Crystal; Symmetry; System; Functional; Remark; Result
Langmuir–Hinshelwood step cyclo[CH2CH2CHCHCH2CHCHCH](a) + O(a) → cyclo[CCHCH2CH2CHCHCH2CH](a) + OH(a) over Pt(111); -; -; r2SCAN+rVV10//rev-vdW-DF2; the same calculation in rev-vdW-DF2 missed its lab check; ΔE‡ from the separately adsorbed reactants 1.68 eV
N dangling bond (backed by two Si) near the interface of Si4O5N2 on Si(001); -; 3.7 Å into the amorphous Si4O5N2 from interface 2, total charge +1, reaction: N-H → bare N + H on a nearby anion; HISS; "one path at one site in one model; the products have a lower arrangement; a carrier stays in the bands, so the reacting atoms have another charge; not checked against measurements"; "reverse barrier 0.42 eV; ΔE_rxn 2.74 eV"
antipolar orthorhombic ZrO2 (Pbca) with 12.5% of the cations replaced by Gd and 6.25% of the anions by F; -; fully relaxed, single Zr28Gd4O60F4 SQS; r2SCAN+rVV10; -; "effective CN of F 2.8; average bond length of F 2.252 Å"
ordered Hf0.5Zr0.5O2; Pc, monoclinic; (W_Hf–Sr_Hf) defect complex, polar orthorhombic phase, Hf and Zr in alternate (001) planes, charge -2, spin 1, about C1 symmetry, nucleus: O with 1 W at 2.07 Å, 1 Hf at 2.13 Å and 1 Zr at 2.15 Å, 2.07 Å from the atom with the most spin; DD-PBE0 on HSE06 geometries; -; "¹⁷O A_iso 1.91 MHz; anisotropic ¹⁷O hyperfine coupling constant b (A∥ = a + 2b) 1.95 MHz; spin-up minus spin-down electron count in the atom's Voronoi cell 0.064 electrons"
alpha-Al2O3; R-3c; Hf on Al's site next to N on O's site, in its lowest form at each charge; HSE06 hybrid DFT; not checked against measurements; "(+1/0) defect level above the top of the valence band 2.15 eV; pressure coefficient of the (+1/0) charge transition level with respect to the valence band edge 0 meV/GPa; shift per unit pressure of the (+1/0) trap depth measured from the conduction band edge, E_C − E_T 51 meV/GPa"
α-cristobalite SiO2(101) with 4.9 single silanols per nm²; -; "N atom (in C6H19N3OTa; bonded to 2 C and Ta; N-C 1.45 to 1.46 Å, N-Ta 2.00 Å) of the adsorbed product of the step O-Ta(NMe2)4* + H2O → O-Ta(NMe2)3(OH)* + HNMe2 (earlier: Ta(NMe2)5 binds at O-H and loses NMe2 as HNMe2), coverage 0.61 per nm²"; HSE06 ΔSCF on r2SCAN+rVV10 geometries; "not checked against measurements; the product may have lower forms"; nitrogen 1s core-level binding-energy shift relative to N bonded to 2 C and Ta in gaseous Ta[N(CH3)2]5, mean of 5 atoms of this kind 0.72 eV
β-Si3N4; -; (Ti_Si–P_Si) defect complex, charge -2, spin 1/2, about C1 symmetry, nucleus: Si with 4 N at 1.67 to 1.77 Å, 2.96 Å from the atom with the most spin; r2SCAN on HSE06 geometries; the isotropic part lacks core polarization; "Si-29 contact hyperfine constant -22.2 MHz; A_dip(²⁹Si) (A∥ = A_iso + 2A_dip) -0.80 MHz"
an O vacancy near the interface of orthorhombic HfO2(100) on amorphous SiO2; -; 5.7 Å into the orthorhombic HfO2 from interface 2, at a site bonded to 3 Hf; r2SCAN meta-GGA; "one site in one model; the same calculation in HSE06 missed its lab check"; "ε(+1/0) above the valence band of orthorhombic-phase HfO2 3.33 eV; ε(0/-2) above the valence band of orthorhombic-phase HfO2 4.47 eV"
a shorted capacitor of polar (Pca21) Hf0.5Zr0.5O2 (111) between Pt(111) electrodes; -; 6 cation planes thick, ordered alloy, fcc Pt strained to fit the film, abrupt single-domain model, polarization counted from cubic fluorite, with Ta in place of all the outermost cations and 1/2 O added for each outermost cation at its top interface, polarized toward the top interface; r2SCAN+rVV10; "not checked against measurements; an electrode reconstructed"; electric field across the film thickness (negative when opposing the polarisation) -1.8 MV/cm
monoclinic HfO2; P21/c, monoclinic; (W_Hf–Sc_Hf) defect complex, charge +1, atom: Sc with 7 O at 2.04 to 2.30 Å, part of the defect; PBEsol ΔSCF on r2SCAN geometries; such values missed their lab check, which had only other elements; Sc 2p XPS chemical shift vs. Sc on the Hf site (q = -1) 0.55 eV
Si DB backed by three Si atoms near the Si(001)/HfO2 interface; -; 0.6 Å into the Si from interface 1, the upper (001) face of Si against HfO2, total charge -1, reaction: Si-H + H in a bond of the channel → bare Si + H2; r2SCAN meta-GGA; "one path at one site in one model; the products have a lower arrangement; the same calculation in HSE06 missed its lab check"; energy of the final state relative to the neutral dangling bond alone, H2 in the gas and an electron at the conduction edge of Si 0.35 eV
Rh-on-Rh(100) thermal ALD with bis(ethylene)(cyclopentadienyl)rhodium dosed before O3 in each cycle; -; doses: 10 Pa for 2 s then 100 Pa for 10 s, with 5 s purges; a mean-field microkinetic model on optB88-vdW//rev-vdW-DF2 (worse than guessing on published processes); "this model missed its lab check; the precursor already loosens a ligand as it lands; the model has no sink for the precursor's carbon, so any that stays limits growth; saturation is unsure, as dense layers rebuild the surface; self-limited growth"; "net areal density of Rh atoms added per cycle at 200 °C 2.0 atoms/nm²; net areal density of Rh atoms added per cycle at 300 °C 2.0 atoms/nm²; net areal density of Rh atoms added per cycle at 400 °C 2.4 atoms/nm²"
cubic GaAs; -; (N_As–As_Ga) defect complex, charge 0, C3v symmetry, atom: the defect's N, with 3 Ga as neighbours; r2SCAN meta-GGA; -; "maximum eigenvalue of the atom's 3×3 on-site Hessian block (all other atoms frozen) 18.4 eV/Å²; intermediate principal value of the onsite force-constant tensor Φ_ii (all other atoms clamped) 18.3 eV/Å²; minimum principal value of the onsite force-constant tensor Φ_ii (all other atoms clamped) 3.07 eV/Å²"
wurtzite AlN; P63mc; Ga on Al's site next to a vacancy of Al, charge -3; r2SCAN meta-GGA; such values missed their lab check; "initial-state chemical shift of the nitrogen 1s binding energy for one atom 1.3 Å from the centre of the defect, referenced to the perfect lattice -2.62 eV; initial-state chemical shift of the nitrogen 1s binding energy for one atom 2.1 Å from the centre of the defect, referenced to the perfect lattice -1.26 eV; mean initial-state N 1s binding energy shift of 2 atoms at 2.6 Å from the defect centre, relative to the pristine crystal -2.94 eV; mean initial-state N 1s binding energy shift of 2 atoms at 3.1 Å from the defect centre, relative to the pristine crystal -1.12 eV; initial-state chemical shift of the nitrogen 1s binding energy for one atom 3.7 Å from the centre of the defect, referenced to the perfect lattice -2.50 eV"
the aqueous oxidation of the Si-H bond of Si(OSiH3)(SiH3)2-H (a cluster model of silicon's native oxide) by ClO⁻; -; 3 further explicit waters, etchant at 1 mol/L, multistep oxidation; ωB97M-V/SMD//B3LYP-D4; this method missed its lab check; "electronic complexation energy (reactant complex minus separated reactants) -45.0 kJ mol⁻¹; electronic energy of INT (adduct) relative to infinitely separated reactants -58.3 kJ mol⁻¹; electronic energy of the second transition state relative to the separated reactants (H-O forms, Si-H breaks and O-Cl breaks) -6.8 kJ/mol; relative electronic energy of the product complex (separated reactants set to zero) -474.4 kJ mol⁻¹"
Mo segregant at the Ta-terminated Cu(111)/WC-type TaN(0001) coincidence interface; -; substituting for Cu 1.1 Å from the interface plane, one solute atom per 0.66 nm², matched at 4:3 surface cells, rotated by 30°, TaN strained by -0.6% and -0.6%; r2SCAN meta-GGA; "not checked against measurements; an idealized interface, with no sites tried inside the TaN"; segregation energy from substitutional solution in bulk copper (negative when the solute is bound) -0.68 eV
the first intermediate in the aqueous cleavage of the In-As bond of In(OH)2(H2O)-AsH2 (a cluster model of InAs) by HF; -; "4 further explicit waters, etchant at 1 mol/L, a path on which the metal first binds the new group; at this point: with the bond whole and a new group other than water on the metal"; B3LYP-D4/C-PCM; -; "In(central)–As(leaving) bond length 2.587 Å; d(In–F) of the new bond 2.581 Å; bond angle between the newly attached and departing groups 89 °"
diamond cubic Si; Fd-3m, cubic; (Se_Si–Al_Si) defect complex, charge 0, spin 1/2, about C3v symmetry, nucleus: Si with 4 Si at 2.35 to 2.36 Å, 5.81 Å from the atom with the most spin, mean of 6 alike; HSE06 hybrid DFT; probably depends on the cell's size; "spin-up minus spin-down electron count in the atom's Voronoi cell 0.008 electrons; s-orbital spin population in the atom's PAW sphere 0.002 electrons; PAW-sphere p spin population of the atom 0.002 electrons"
a layer of atomic O on the Al/Ru-terminated RuAl(110) surface; -; 10.5 O atoms/nm²; rev-vdW-DF2; this method missed its lab check on pure metals; mean adsorption energy per adsorbed O atom with respect to gaseous H2O minus H2, negative = exothermic -0.72 eV
4H-SiC; -; (F_i–Mg_Si) defect complex, quasi-cubic Si site, spin moment 1 μB in charge state 0 and 0 μB in charge state -1; DD-r2SCAN; such values missed their lab check; "energy released on relaxing charge state 0 from the equilibrium geometry of charge state -1 to its own 0.46 eV; energy released on relaxing charge state -1 from the equilibrium geometry of charge state 0 to its own 0.52 eV"
Ti2CN; I41/amd, tetragonal; Ni_N defect, chemically ordered alloy; r2SCAN meta-GGA; not checked against measurements; solution energy of Ni relative to bulk Ni and N2 5.65 eV
bare anatase TiO2(101) slab; -; ordered monolayer of the thiol C6HF5S (R-SH → RS* + H*, R = pentafluorophenyl, H* on a surface anion), coverage 3.45 molecules nm⁻², 2 per surface cell; BEEF-vdW on rev-vdW-DF2 geometries; "this kind of calculation missed its lab check; such changes were mostly too negative"; change in work function after coating, taken as the vacuum-level step with band bending neglected 0.91 eV
chlorine substituting for oxygen in amorphous gallium zinc oxide with Ga:Zn = 1:2; -; at an O site with original bond lengths of 1.86 and 1.88 Å (Ga–O) and 1.96 Å (Zn–O); HSE06 hybrid DFT; "a learned potential made the glass; not checked against measurements; one site in one model; includes a lasting rearrangement of the glass"; "reaction energy ΔE for V_O (charge 0) + ½Cl2 → filled site (charge +1) with E_F at the conduction band minimum (negative if favourable) -1.72 eV; reaction energy ΔE for V_O (charge +2) + ½Cl2 → filled site (charge +1) with E_F at the conduction band minimum (negative if favourable) -2.78 eV"
hydroxylated m-ZrO2(-111) at a bridging OH coverage of 4.5 nm⁻²; -; "surface O atom (bonded to H and Zr; accepting an H bond from N; 0.4 Å above the adsorbate-free surface's top heavy atom) beside intact adsorbed (3-aminopropyl)triethoxysilane, surface coverage 0.75 nm⁻²"; r2SCAN on r2SCAN+rVV10 geometries; a bond of the surface opens; "O Bader charge (ground state) -1.29 e; atoms-in-molecules (AIM) charge on O with the core vacancy present and its charge counted -0.79 e"